Simulation summary

SmAgSe2 (samarium silver selenide) (P-42_1m) was studied in r2SCAN+rVV10, where its volume equals 25 Å³/atom.